SevenNet-0 (machine-learned potential) run on tetragonal Cu₈Ta (I4/mmm, No. 139) finished: C44 = 50.27 GPa, Poisson's ratio νH in the Hill approximation = 0.383, longitudinal acoustic velocity (polycrystalline average) = 4.172 km/s, speed of sound (shear waves, polycrystal) = 1.816 km/s, θD from the mean sound velocity = 262.9 K
Stillinger-Weber (force field) run on trigonal Hg₂Zn₂SeTe₃ (P3m1, No. 156) finished: C44 = 15.63 GPa, Poisson's ratio νH in the Hill approximation = 0.337, longitudinal acoustic velocity (polycrystalline average) = 3.232 km/s, speed of sound (shear waves, polycrystal) = 1.603 km/s, θD from the mean sound velocity = 173.2 K
PET-OMat-S (machine-learned potential) run on rhombohedral Cd₇S₅SeTe (R3m, No. 160) finished: C44 = 13.87 GPa, Poisson's ratio νH in the Hill approximation = 0.348, longitudinal acoustic velocity (polycrystalline average) = 3.775 km/s, speed of sound (shear waves, polycrystal) = 1.820 km/s, θD from the mean sound velocity = 200.6 K
r2SCAN run on cubic RuBiK₂O₆ (Fm-3m, No. 225) finished: C44 = 33.50 GPa, maximum spin magnetic moment on a single atom = 0.800 Bohr magnetons, speed of sound (shear waves, polycrystal) = 3.105 km/s, θD from the mean sound velocity = 414.6 K
MACE-MPA-0 (machine-learned potential) run on rhombohedral Rh₆Ti₇ (R-3m, No. 166) finished: C44 = 34.68 GPa, Poisson's ratio νH in the Hill approximation = 0.356, longitudinal acoustic velocity (polycrystalline average) = 5.594 km/s, speed of sound (shear waves, polycrystal) = 2.644 km/s, θD from the mean sound velocity = 354.2 K
PET-OMat-S (machine-learned potential) run on MgCd5SeTe5 (P3m1) finished: C44 = 12.00 GPa, Poisson's ratio νH in the Hill approximation = 0.330, longitudinal acoustic velocity (polycrystalline average) = 3.221 km/s, speed of sound (shear waves, polycrystal) = 1.621 km/s, θD from the mean sound velocity = 165.8 K
PET-OMat-S (machine-learned potential) run on La2Zn5Ga3 (P-4m2) finished: C44 = 42.69 GPa, Poisson's ratio νH in the Hill approximation = 0.289, longitudinal acoustic velocity (polycrystalline average) = 4.084 km/s, speed of sound (shear waves, polycrystal) = 2.223 km/s, θD from the mean sound velocity = 271.8 K
EAM (force field) run on tetragonal W₄Ti (I4/m, No. 87) finished: C44 = 140.0 GPa, Poisson's ratio νH in the Hill approximation = 0.277, longitudinal acoustic velocity (polycrystalline average) = 5.099 km/s, speed of sound (shear waves, polycrystal) = 2.834 km/s, θD from the mean sound velocity = 371.5 K
MACE-MPA-0 (machine-learned potential) run on tetragonal ZnHg₂MgTe₄ (I-4, No. 82), in the CdHg₂ZnTe₄ lattice finished: C44 = 21.23 GPa, Poisson's ratio νH in the Hill approximation = 0.309, longitudinal acoustic velocity (polycrystalline average) = 3.042 km/s, speed of sound (shear waves, polycrystal) = 1.600 km/s, θD from the mean sound velocity = 162.9 K
MACE-MPA-0 (machine-learned potential) run on trigonal Sc₂GeS (P3m1, No. 156) finished: C44 = 67.38 GPa, Poisson's ratio νH in the Hill approximation = 0.302, longitudinal acoustic velocity (polycrystalline average) = 5.513 km/s, speed of sound (shear waves, polycrystal) = 2.935 km/s, θD from the mean sound velocity = 363.7 K
PET-OMat-S (machine-learned potential) run on hexagonal Pd₂YSb (P6₃/mmc, No. 194) finished: C44 = 36.33 GPa, Poisson's ratio νH in the Hill approximation = 0.344, longitudinal acoustic velocity (polycrystalline average) = 4.136 km/s, speed of sound (shear waves, polycrystal) = 2.018 km/s, θD from the mean sound velocity = 246.5 K
MACE-MPA-0 (machine-learned potential) run on tetragonal NiK₂Cl₅ (I4mm, No. 107), in the Rb₂NiCl₅ lattice finished: C44 = 6.28 GPa, Poisson's ratio νH in the Hill approximation = 0.230, longitudinal acoustic velocity (polycrystalline average) = 2.913 km/s, speed of sound (shear waves, polycrystal) = 1.725 km/s, θD from the mean sound velocity = 182.0 K
PBEsol run on TiV2Mn (Fm-3m) finished: C44 = 34.30 GPa, Poisson's ratio νH in the Hill approximation = 0.383, longitudinal acoustic velocity (polycrystalline average) = 6.282 km/s, speed of sound (shear waves, polycrystal) = 2.736 km/s, θD from the mean sound velocity = 394.1 K
MACE-MPA-0 (machine-learned potential) run on tetragonal MgCd₄Sr (P4/mmm, No. 123) finished: C44 = 17.61 GPa, Poisson's ratio νH in the Hill approximation = 0.345
MACE-MPA-0 (machine-learned potential) run on tetragonal AuCrZr₂ (P4/mmm, No. 123), in the Zr₂MoAu lattice finished: C44 = 24.86 GPa, Poisson's ratio νH in the Hill approximation = 0.360, longitudinal acoustic velocity (polycrystalline average) = 3.526 km/s, speed of sound (shear waves, polycrystal) = 1.647 km/s, θD from the mean sound velocity = 206.1 K
MACE-MPA-0 (machine-learned potential) run on rhombohedral CuLuO₂ (R-3m, No. 166) finished: C44 = 21.39 GPa, Poisson's ratio νH in the Hill approximation = 0.352, longitudinal acoustic velocity (polycrystalline average) = 4.938 km/s, speed of sound (shear waves, polycrystal) = 2.359 km/s, θD from the mean sound velocity = 322.6 K
PET-OMat-S (machine-learned potential) run on trigonal Cd₃Zn₃SSe₅ (P3m1, No. 156) finished: C44 = 16.85 GPa, Poisson's ratio νH in the Hill approximation = 0.329, longitudinal acoustic velocity (polycrystalline average) = 3.829 km/s, speed of sound (shear waves, polycrystal) = 1.933 km/s, θD from the mean sound velocity = 217.5 K
MACE-MPA-0 (machine-learned potential) run on hexagonal ScVO₃ (P6₃/mmc, No. 194) finished: C44 = 58.93 GPa, Poisson's ratio νH in the Hill approximation = 0.375, longitudinal acoustic velocity (polycrystalline average) = 7.304 km/s, speed of sound (shear waves, polycrystal) = 3.267 km/s, θD from the mean sound velocity = 479.2 K
MACE-MPA-0 (machine-learned potential) run on trigonal Sr₃Sc₃Ge₂NbO₁₄ (P321, No. 150) finished: C44 = 25.07 GPa, Poisson's ratio νH in the Hill approximation = 0.413, longitudinal acoustic velocity (polycrystalline average) = 5.196 km/s, speed of sound (shear waves, polycrystal) = 1.998 km/s, θD from the mean sound velocity = 274.9 K
PET-OMAD-S (machine-learned potential) run on rhombohedral Sn₇C₂Si₅ (R3m, No. 160) finished: C44 = 19.64 GPa, Poisson's ratio νH in the Hill approximation = 0.337, empirically estimated Vickers hardness = 3.686 GPa, longitudinal acoustic velocity (polycrystalline average) = 4.430 km/s, speed of sound (shear waves, polycrystal) = 2.199 km/s, θD from the mean sound velocity = 256.9 K
SevenNet-0 (machine-learned potential) run on rhombohedral Gd₃MgO (R-3m, No. 166) finished: C44 = 30.39 GPa, Poisson's ratio νH in the Hill approximation = 0.290, longitudinal acoustic velocity (polycrystalline average) = 3.610 km/s, speed of sound (shear waves, polycrystal) = 1.964 km/s, θD from the mean sound velocity = 228.1 K
EAM (force field) run on tetragonal Co₄WTa₅ (P4/mmm, No. 123) finished: C44 = 86.46 GPa, Poisson's ratio νH in the Hill approximation = 0.380, longitudinal acoustic velocity (polycrystalline average) = 3.961 km/s, speed of sound (shear waves, polycrystal) = 1.745 km/s, θD from the mean sound velocity = 239.1 K
SevenNet-0 (machine-learned potential) run on trigonal Mn₄Sb₂AsP (P-3m1, No. 164) finished: C44 = 38.46 GPa, Poisson's ratio νH in the Hill approximation = 0.351, longitudinal acoustic velocity (polycrystalline average) = 3.885 km/s, speed of sound (shear waves, polycrystal) = 1.861 km/s, θD from the mean sound velocity = 246.3 K
PET-OMAD-S (machine-learned potential) run on tetragonal PbZn₂Au (P4/mmm, No. 123) finished: C44 = 5.46 GPa, Poisson's ratio νH in the Hill approximation = 0.436, longitudinal acoustic velocity (polycrystalline average) = 2.678 km/s, speed of sound (shear waves, polycrystal) = 0.901 km/s, θD from the mean sound velocity = 114.1 K